Computed values

1. Ta3Mo3B2P [P-62m], no spin: r²SCAN ΔH_f -0.48 eV per atom
2. Ir₃Pt₂B₃ [R3m, No. 160]: LDA ΔH_f -0.17 eV per atom
3. RbVF3 [Pm-3m]: r²SCAN ΔH_f -3.10 eV per atom
4. Eu4O3Cl2 [P-3m1]: PBE ΔH_f -2.67 eV per atom
5. CoNb₂O₆ (cobalt niobate) [P4₂/mnm, No. 136]: r2SCAN+U ΔH_f -2.64 eV per atom
6. Li₂AgB₂ [R3̄m, No. 166]: r²SCAN ΔH_f -0.17 eV per atom
7. PbLuAgF₆ [P3̄, No. 147]: PBE0 ΔH_f -2.94 eV per atom
8. KNiO2 [P41212]: r²SCAN ΔH_f -1.26 eV per atom